{"compound": "Ti4O", "space_group": "Pmmm, orthorhombic", "method": "DFT-r2SCAN", "absorption of a small sphere in water (400 to 700 nm) [μm²/μm³]": 13, "absorption of a small sphere in water (700 to 1350 nm) [μm²/μm³]": 4.1}
{"compound": "NiMn2Si", "space_group": "I-4m2, tetragonal", "method": "DFT-r2SCAN", "absorption of a small sphere in water (400 to 700 nm) [μm²/μm³]": 12, "absorption of a small sphere in water (700 to 1350 nm) [μm²/μm³]": 3.9}
{"compound": "AgPt4Ba2Ge3", "space_group": "P-4m2, tetragonal", "method": "DFT-r2SCAN", "absorption of a small sphere in water (400 to 700 nm) [μm²/μm³]": 23, "absorption of a small sphere in water (700 to 1350 nm) [μm²/μm³]": 7.9}
{"compound": "InRhPt2", "space_group": "I4/mmm, tetragonal", "method": "DFT-r2SCAN", "absorption of a small sphere in water (400 to 700 nm) [μm²/μm³]": 13, "absorption of a small sphere in water (700 to 1350 nm) [μm²/μm³]": 4.6}
{"compound": "GaMnHf2", "space_group": "P4/mmm, tetragonal", "method": "DFT-r2SCAN", "absorption of a small sphere in water (400 to 700 nm) [μm²/μm³]": 8.1, "absorption of a small sphere in water (700 to 1350 nm) [μm²/μm³]": 2.4}
{"compound": "CaYIn", "space_group": "P3m1", "method": "DFT-r2SCAN", "absorption of a small sphere in water (400 to 700 nm) [μm²/μm³]": 22, "absorption of a small sphere in water (700 to 1350 nm) [μm²/μm³]": 5.7}
{"compound": "Pd4AgBi", "space_group": "C2/m", "method": "DFT-r2SCAN", "absorption of a small sphere in water (400 to 700 nm) [μm²/μm³]": 19, "absorption of a small sphere in water (700 to 1350 nm) [μm²/μm³]": 4.3}
{"compound": "CaNi4Si2", "space_group": "P42/mnm", "method": "DFT-r2SCAN", "absorption of a small sphere in water (400 to 700 nm) [μm²/μm³]": 21, "absorption of a small sphere in water (700 to 1350 nm) [μm²/μm³]": 4.3}
{"compound": "SrCaCu", "space_group": "C2/m", "method": "DFT-r2SCAN", "absorption of a small sphere in water (400 to 700 nm) [μm²/μm³]": 56, "absorption of a small sphere in water (700 to 1350 nm) [μm²/μm³]": 5.5}
{"compound": "Pt4Pd2Mg2P", "space_group": "I4/mmm, tetragonal", "method": "DFT-r2SCAN", "absorption of a small sphere in water (400 to 700 nm) [μm²/μm³]": 20, "absorption of a small sphere in water (700 to 1350 nm) [μm²/μm³]": 4.6}
{"compound": "ScSi2", "space_group": "I41/amd", "method": "DFT-r2SCAN", "absorption of a small sphere in water (400 to 700 nm) [μm²/μm³]": 14, "absorption of a small sphere in water (700 to 1350 nm) [μm²/μm³]": 6.4}
{"compound": "Y2Ni4InSi3", "space_group": "P-4m2", "method": "DFT-r2SCAN", "absorption of a small sphere in water (400 to 700 nm) [μm²/μm³]": 22, "absorption of a small sphere in water (700 to 1350 nm) [μm²/μm³]": 8.0}
{"compound": "Hf2Mg3", "space_group": "R-3m, rhombohedral", "method": "DFT-r2SCAN", "absorption of a small sphere in water (400 to 700 nm) [μm²/μm³]": 15, "absorption of a small sphere in water (700 to 1350 nm) [μm²/μm³]": 2.8}
{"compound": "Ga2PtMgSr", "space_group": "Imm2, orthorhombic", "method": "DFT-r2SCAN", "absorption of a small sphere in water (400 to 700 nm) [μm²/μm³]": 21, "absorption of a small sphere in water (700 to 1350 nm) [μm²/μm³]": 4.9}
{"compound": "TiZrN", "space_group": "Pmmn, orthorhombic", "method": "DFT-r2SCAN", "absorption of a small sphere in water (400 to 700 nm) [μm²/μm³]": 17, "absorption of a small sphere in water (700 to 1350 nm) [μm²/μm³]": 5.5}
{"compound": "Ca2MgPd4Ga3", "space_group": "P-4m2", "method": "DFT-r2SCAN", "absorption of a small sphere in water (400 to 700 nm) [μm²/μm³]": 31, "absorption of a small sphere in water (700 to 1350 nm) [μm²/μm³]": 4.1}
{"compound": "Ag2Li3Ge3", "space_group": "Pn-3m, cubic", "method": "DFT-r2SCAN", "absorption of a small sphere in water (400 to 700 nm) [μm²/μm³]": 17, "absorption of a small sphere in water (700 to 1350 nm) [μm²/μm³]": 2.8}
{"compound": "Ti5TaRu6", "space_group": "Immm", "method": "DFT-r2SCAN", "absorption of a small sphere in water (400 to 700 nm) [μm²/μm³]": 6.3, "absorption of a small sphere in water (700 to 1350 nm) [μm²/μm³]": 3.4}
{"compound": "InTi4Hf", "space_group": "Cmmm, orthorhombic", "method": "DFT-r2SCAN", "absorption of a small sphere in water (400 to 700 nm) [μm²/μm³]": 13, "absorption of a small sphere in water (700 to 1350 nm) [μm²/μm³]": 4.1}
{"compound": "AlPtRh", "space_group": "I4mm, tetragonal", "method": "DFT-r2SCAN", "absorption of a small sphere in water (400 to 700 nm) [μm²/μm³]": 19, "absorption of a small sphere in water (700 to 1350 nm) [μm²/μm³]": 5.1}
{"compound": "GaRu2Ge", "space_group": "P4/mmm, tetragonal", "method": "DFT-r2SCAN", "absorption of a small sphere in water (400 to 700 nm) [μm²/μm³]": 13, "absorption of a small sphere in water (700 to 1350 nm) [μm²/μm³]": 12}
{"compound": "Ru3ZrSc2", "space_group": "P-3m1, trigonal", "method": "DFT-r2SCAN", "absorption of a small sphere in water (400 to 700 nm) [μm²/μm³]": 12, "absorption of a small sphere in water (700 to 1350 nm) [μm²/μm³]": 8.8}
{"compound": "Ga3AgMg2", "space_group": "Fmmm, orthorhombic", "method": "DFT-r2SCAN", "absorption of a small sphere in water (400 to 700 nm) [μm²/μm³]": 10, "absorption of a small sphere in water (700 to 1350 nm) [μm²/μm³]": 2.6}
{"compound": "ScZrTiAl", "space_group": "P4/nmm", "method": "DFT-r2SCAN", "absorption of a small sphere in water (400 to 700 nm) [μm²/μm³]": 16, "absorption of a small sphere in water (700 to 1350 nm) [μm²/μm³]": 4.8}
{"compound": "Zn9Ni2La3", "space_group": "Immm, orthorhombic", "method": "DFT-r2SCAN", "absorption of a small sphere in water (400 to 700 nm) [μm²/μm³]": 18, "absorption of a small sphere in water (700 to 1350 nm) [μm²/μm³]": 4.8}
{"compound": "Zn3AuHf4", "space_group": "Pmm2, orthorhombic", "method": "DFT-r2SCAN", "absorption of a small sphere in water (400 to 700 nm) [μm²/μm³]": 21, "absorption of a small sphere in water (700 to 1350 nm) [μm²/μm³]": 6.5}
{"compound": "BiSnRh2Sr", "space_group": "P4/nmm, tetragonal", "method": "DFT-r2SCAN", "absorption of a small sphere in water (400 to 700 nm) [μm²/μm³]": 30, "absorption of a small sphere in water (700 to 1350 nm) [μm²/μm³]": 6.8}
{"compound": "La2SnO2", "space_group": "I4/mmm", "method": "DFT-r2SCAN", "absorption of a small sphere in water (400 to 700 nm) [μm²/μm³]": 6.2, "absorption of a small sphere in water (700 to 1350 nm) [μm²/μm³]": 27}
{"compound": "AuRhNi2Sc4", "space_group": "R-3m, rhombohedral", "method": "DFT-r2SCAN", "absorption of a small sphere in water (400 to 700 nm) [μm²/μm³]": 23, "absorption of a small sphere in water (700 to 1350 nm) [μm²/μm³]": 7.7}
{"compound": "In5CoSm", "space_group": "P4/mmm, tetragonal", "method": "DFT-r2SCAN", "absorption of a small sphere in water (400 to 700 nm) [μm²/μm³]": 11, "absorption of a small sphere in water (700 to 1350 nm) [μm²/μm³]": 4.7}
{"compound": "GaCu3Y3", "space_group": "C2/m, monoclinic", "method": "DFT-r2SCAN", "absorption of a small sphere in water (400 to 700 nm) [μm²/μm³]": 29, "absorption of a small sphere in water (700 to 1350 nm) [μm²/μm³]": 5.2}
{"compound": "In4AuZr5", "space_group": "P4/mmm, tetragonal", "method": "DFT-r2SCAN", "absorption of a small sphere in water (400 to 700 nm) [μm²/μm³]": 15, "absorption of a small sphere in water (700 to 1350 nm) [μm²/μm³]": 7.0}